First-principles data

We ran one-shot HSE06 on r2SCAN+rVV10 orbitals and geometries on a free-standing (001) slab of polar orthorhombic (Pca21) Hf0.5Zr0.5O2 with 8 cation layers (polarized along c, alternating planes of hafnium and zirconium, F⁻ attached to the positive face and fluorine substituted for oxygen on the negative face, 1 of each per 26 Å²) (remark: not checked against measurements; rough, as the bare film leaves this phase) and found that its energy change from the bare film (per pair of charges put on the faces, taking up HF and giving off H2O, negative if favorable) is -1.523 eV.
When a free-standing (101) slab of polar orthorhombic (Pca21) ZrO2 with 12 cation layers (P ∥ c, 3 H2O(ads) per face and 1 H⁺ transferred (+ face → − face) per 37 Å² cell) is calculated with r2SCAN+rVV10 (remark: not checked against measurements; rough, as the bare film leaves this phase), the energy change from the bare film (per cell, taking up H2O, negative if favorable) is -10.142 eV.
We ran HSE06 on r2SCAN+rVV10 geometries on a free-standing (001) slab of polar orthorhombic (Pca21) HfO2 with 6 cation layers (c as the polar axis, negative surface decorated with H⁺ and positive surface with OH⁻, 1 of each per 1×2 cell of area 52 Å²) (remark: not checked against measurements; includes the effect of the field from its faces' net charge; rough, as the bare film leaves this phase) and found that its energy change from the bare film (per pair of charges put on the faces, taking up H2O, negative if favorable) is 0.717 eV.